Task: estimate the r²SCAN result for Ti3Al2Sn intermetallic in Cmmm.
Answer: N(EF) including spin-orbit coupling 0.54 per eV per atom

Task: estimate the r2SCAN+rVV10 result for Sr3Rh4Bi4 intermetallic in I-43m.
Answer: N(EF) including spin-orbit coupling 0.57 per eV per atom

Task: estimate the r²SCAN result for Ba2MgTaO6 (barium magnesium tantalum oxide) in Fm-3m.
Answer: N(EF) including spin-orbit coupling 0.49 per eV per atom

Task: estimate the r²SCAN result for Ti4Bi2N in I4/mmm.
Answer: N(EF) including spin-orbit coupling 0.50 per eV per atom

Task: estimate the r²SCAN result for Y4Sn3 intermetallic in I-43d.
Answer: N(EF) including spin-orbit coupling 0.10 per eV per atom

Task: estimate the r²SCAN result for Sc2Ir3Zn intermetallic in P-3m1.
Answer: N(EF) including spin-orbit coupling 0.28 per eV per atom and cohesive energy per atom with spin-orbit coupling (SOC) 5.60 eV per atom

Q: What does r²SCAN give for Hf4AuIn intermetallic in P4/mmm?
A: The N(EF) including spin-orbit coupling is 0.56 per eV per atom.

Q: What does r²SCAN give for CoGaSn2Te (cobalt gallium tin telluride) in P4/mmm?
A: The N(EF) including spin-orbit coupling is 0.13 per eV per atom.

Task: estimate the r²SCAN result for LiAcSi (lithium actinium silicide) in P63/mmc.
Answer: N(EF) including spin-orbit coupling 0.08 per eV per atom

Task: estimate the r²SCAN result for YMg14Bi intermetallic in Amm2.
Answer: N(EF) including spin-orbit coupling 0.39 per eV per atom

Q: What does r²SCAN give for Hf2VIn intermetallic in P4/mmm?
A: The N(EF) including spin-orbit coupling is 0.51 per eV per atom.

Task: estimate the r²SCAN result for Ni3AuZn2 intermetallic in P4/mmm.
Answer: N(EF) including spin-orbit coupling 0.41 per eV per atom

Task: estimate the r²SCAN result for IrGaB (iridium gallium boride) in Cmcm.
Answer: N(EF) including spin-orbit coupling 0.29 per eV per atom

Q: What does r²SCAN give for CaPt2Al2 intermetallic in P4/nmm?
A: The N(EF) including spin-orbit coupling is 0.45 per eV per atom and the cohesive energy per atom with spin-orbit coupling (SOC) is 5.00 eV per atom.

Q: What does r²SCAN give for Sc4Au2In5 intermetallic in P2/m?
A: The N(EF) including spin-orbit coupling is 0.46 per eV per atom.

Q: What does r²SCAN give for TiCuAu in I4mm?
A: The N(EF) including spin-orbit coupling is 0.37 per eV per atom.